zinc silicate phase IV, copper interstitial (Cu_i); r2SCAN; ΔV_rel(Cu_i) 16.4 Å3; net spin moment change of the simulation cell after inserting one copper atom 0.00 μB
monoclinic Ti3Ni7 (C2/m), copper interstitial (Cu_i); r2SCAN; ΔV_rel(Cu_i) 18.2 Å3; net spin moment change of the simulation cell after inserting one copper atom 0.00 μB
monoclinic Sc3MoN4 (P2/c), copper interstitial (Cu_i); r2SCAN; ΔV_rel(Cu_i) 20.7 Å3; net spin moment change of the simulation cell after inserting one copper atom 0.00 μB
cubic ordered W0.25Mo0.75 (Fm-3m), copper interstitial (Cu_i); r2SCAN; ΔV_rel(Cu_i) 19.1 Å3; net spin moment change of the simulation cell after inserting one copper atom 0.00 μB